DFT-PBEsol gives wurtzite tin carbide a lattice constant a of 3.554 Å, a lattice constant c of 5.817 Å, a density of 6.824 g/cm³, a mean distance to the nearest neighbour of 2.176 Å and a mean distance from Sn to its 4 nearest neighbours of 2.178 Å.